Calculated properties

| Formula | System | Functional | Remark | E_seg(La) relative to mid-slab sites (negative if the segregated site is preferred) [eV per La] |
|---|---|---|---|---|
| substrate-free Hf0.5Zr0.5O2 film 6 cation layers thick, cut parallel to the (-111) plane of the monoclinic P21/c crystal | Hf and Zr in alternate planes, with 2 H2O taken up on each face, doped with 2 La for Hf and 1 O vacancy per 44 Å² cell, dopants in the outermost cation layer at the face with the higher vacuum level before doping | r2SCAN+rVV10 | this method missed its lab check; includes a lasting rearrangement of the host | -1.135 |
| a free-standing (001) film of 6 cation layers cut from monoclinic (P21/c) HfO2 | 2×1 cell, bare, doped with 1 La for Hf and 1 F for O per 53 Å² cell, dopants in the outermost cation layer | LDA on r2SCAN+rVV10 geometries | the same calculation in r2SCAN+rVV10 missed its lab check | -2.994 |